First-principles data

formula & case & theory & remark & result \\
\hline
bare Ru(0001) & reaction Hf(OtBu)4 → C16H35HfO4* + H* (by C-H scission; Hf(OtBu)4 = tetrakis(tert-butoxo)hafnium) at a full inhibitor layer of acetylacetone (enol) (bound by Hacac → C5H7O2* + ½ H2; 2.5 per nm²), 1.57 nm² cell & rev-vdW-DF2//r²SCAN+rVV10 & not checked against measurements; the inhibitors move aside, over an unknown barrier & saddle-point energy relative to the isolated reactants 1.15 eV; activation energy from the adsorbed state 2.14 eV; E$_{TS}$(inhibited) − E$_{TS}$(uninhibited), each at its best site 2.69 eV; reaction energy with the products still adsorbed, referenced to the separated reactants 0.93 eV \\
a-SiO$_2$ slab with 4.1 surface OH per nm² & reaction O-H* + Ru(EtCp)2 → O-Ru(EtCp)* + EtCpH (Ru(EtCp)2 = bis(ethylcyclopentadienyl)ruthenium) at a full inhibitor layer of 2,2,6,6-tetramethyl-3,5-heptanedione (enol) (bound by Hthd + OH* → C11H19O2* + H2O; 1.4 per nm²), less one molecule per cell,, surface cell area 1.45 nm² & r²SCAN+rVV10 & not checked against measurements; one patch of a glass that a learned potential made; the slab has a lower form & saddle-point energy relative to the isolated reactants 0.65 eV; activation energy from the adsorbed state 1.65 eV; reaction energy with the products still adsorbed, referenced to the separated reactants -0.25 eV; reaction energy from the separated reactants to the separated products 1.82 eV \\
amorphous Si3N4 with 4.3 NH2 and 4.3 NH per nm² & reaction N-H* + Hf(OtBu)4 → N-Hf(OtBu)3* + tBuOH (Hf(OtBu)4 = tetrakis(tert-butoxo)hafnium) at a full inhibitor layer of butanal (bound by butanal → C4H8O*; 0.9 per nm²), 1.16 nm² cell & r²SCAN+rVV10 & not checked against measurements; an unconfirmed saddle; its edge-sharing tetrahedra may be unusually reactive; one patch of a glass that a learned potential made; the slab has a lower form & saddle-point energy relative to the isolated reactants -0.78 eV; E$_{TS}$(inhibited) − E$_{TS}$(uninhibited), each at its best site 0.20 eV \\
bare (110) face of tungsten & reaction [C4H3N]H* + HfCp(NMe2)3 → [C4H3N]Hf(C5H5)(NMe2)2* + HNMe2 (HfCp(NMe2)3 = (cyclopentadienyl)tris(dimethylamido)hafnium) at a full inhibitor layer of pyrrole (bound by pyrrole → C4H4N* + ½ H2; 4.7 per nm²), less one molecule per cell,, surface cell area 1.48 nm² & r²SCAN+rVV10 & not checked against measurements; from a constrained structure, not a true saddle & saddle-point energy relative to the isolated reactants -0.44 eV; activation energy from the adsorbed state 0.75 eV \\
a-Al$_2$O$_3$ slab with 7.2 surface OH per nm² & reaction O-H* + MoOCl4 → O-MoOCl3* + HCl at a full inhibitor layer of acetylacetone (enol) (bound by Hacac + OH* → C5H7O2* + H2O; 3.6 per nm²), less one molecule per cell,, surface cell area 1.11 nm² & HSE06-D3(BJ)//r²SCAN+rVV10 & not checked against measurements; from a constrained structure, not a true saddle; one patch of a glass that a learned potential made; the slab has a lower form & saddle-point energy relative to the isolated reactants -0.62 eV; E$_{TS}$(inhibited) − E$_{TS}$(uninhibited), each at its best site 0.75 eV \\
Si(100)-(2×1), with one H on each dimer atom & reaction Mo(PhEt)2 → Mo(PhEt)* + PhEt (with further changes of bonds; Mo(PhEt)2 = bis(ethylbenzene)molybdenum), 1.18 nm² cell & r²SCAN+rVV10 & this method missed its lab check on barriers; a lower path may exist; a structure isn't fully relaxed; from a constrained structure, not a true saddle & saddle-point energy relative to the isolated reactants 1.50 eV \\
bare (111) face of copper & reaction [C5H4N]* + Ru(EtCp)2 → EtCp* + [C5H4N]Ru(EtCp)* (Ru(EtCp)2 = bis(ethylcyclopentadienyl)ruthenium) at a full inhibitor layer of pyridine (bound by pyridine → C5H4N* + ½ H2; 4.7 per nm²), less one molecule per cell,, surface cell area 1.48 nm² & r²SCAN+rVV10 & not checked against measurements; from a constrained structure, not a true saddle & saddle-point energy relative to the isolated reactants 4.15 eV; activation energy from the adsorbed state 5.05 eV \\
Si$_{22}$C$_{22}$O$_{33}$H$_{66}$ model of organosilicate glass (SiCOH) with a methyl-to-silicon ratio of 1 & reaction Si-O + NH3 → Si-NH2 + H-O of one molecule with one Si-O bond, single reaction site chosen for low E$_{TS}$ and low E$_{product}$, 1.65 Å bond, first shell of attacked Si: 3 O and 1 C, of leaving O: 2 Si, θ(Si–O–Si) = 128° & rev-vdW-DF2 on r²SCAN+rVV10 geometries & barely checked against measurements; the glass is a bond-switching model; probably about 0.2 eV too low, to judge by coupled cluster on molecules & TS energy (relative to the isolated molecule and bare glass) 0.83 eV; E$_a$ (from the molecule's lowest state next to the bond) 1.01 eV \\
a-Ta$_2$O$_5$ slab with 4.7 surface OH per nm² & reaction O-H* + HfCl4 → O-HfCl3* + HCl at a full inhibitor layer of butanethiol (bound by BuSH + OH* → C4H9S* + H2O; 3.1 per nm²), surface cell area 1.27 nm² & ωB97M-V//r²SCAN+rVV10 & not checked against measurements; an unconfirmed saddle; one patch of a glass that a learned potential made; the slab has a lower form & saddle-point energy relative to the isolated reactants -0.70 eV; activation energy from the adsorbed state 1.02 eV; E$_{TS}$(inhibited) − E$_{TS}$(uninhibited), each at its best site 0.67 eV \\
amorphous Al$_2$SiO$_5$ network & reaction Al-O + HF → Al-F + H-O of one molecule with one Al-O bond, cleavage of one 1.72 Å bond chosen for a low-lying transition state, between an attacked Al bonded to 4 O and a leaving O bonded to 1 Si and 1 Al with a bond angle of 121° & r²SCAN+rVV10 & barely checked against measurements; a learned potential made the glass; probably about 0.2 eV too low, to judge by coupled cluster on molecules; the search is unsure in glasses with a metal; the attacked bond doesn't fully break & TS energy (relative to the isolated molecule and bare glass) -0.60 eV \\
a-HfO$_2$ slab with 6.7 surface OH per nm² & reaction O-H* + Hf(OtBu)4 → O-Hf(OtBu)3* + tBuOH (Hf(OtBu)4 = tetrakis(tert-butoxo)hafnium) at a full inhibitor layer of (dimethylamino)trimethylsilane (bound by SiMe3(NMe2) + H* → SiC3H9* + C2H7N; 2.5 per nm²), surface cell area 1.19 nm² & ωB97M-V//r²SCAN+rVV10 & not checked against measurements; a surface atom is drawn up, over an unknown barrier; one patch of a glass that a learned potential made; the top may be a constrained point on the way into the layer & saddle-point energy relative to the isolated reactants 0.21 eV; E$_{TS}$(inhibited) − E$_{TS}$(uninhibited), each at its best site 2.33 eV \\
bare TiN(100) surface & reaction Mo(C6H6)2 → C12H11Mo* + H* (by C-H scission, on the surface's metal atoms), surface cell area 1.16 nm² & r²SCAN+rVV10 & this method missed its lab check on barriers; a structure isn't fully relaxed & saddle-point energy relative to the isolated reactants 0.32 eV \\
bare (110) face of molybdenum & reaction [C5H4N]* + HfCl4 → Cl* + [C5H4N]HfCl3* at a full inhibitor layer of pyridine (bound by pyridine → C5H4N* + ½ H2; 4.6 per nm²), surface cell area 1.54 nm² & optB88-vdW//r²SCAN+rVV10 & not checked against measurements & saddle-point energy relative to the isolated reactants 0.61 eV; activation energy from the adsorbed state 1.09 eV; reaction energy with the products still adsorbed, referenced to the separated reactants -0.13 eV \\
wurtzite CoO(0001) with 5.7 bridging OH per nm² (a model of cobalt's native oxide) & reaction MoCl5 → MoCl4* + Cl* at a full inhibitor layer of acetic acid (bound by AcOH + OH* → C2H3O2* + H2O; 5.7 per nm²), 1.40 nm² cell & optB88-vdW//r²SCAN+rVV10 & not checked against measurements; a higher saddle may lie on the way; from a constrained structure, not a true saddle; its electronic state is in doubt; the constraint may raise the top; this method nearly closes the oxide's gap & saddle-point energy relative to the isolated reactants 1.81 eV; E$_{TS}$(inhibited) − E$_{TS}$(uninhibited), each at its best site 5.77 eV \\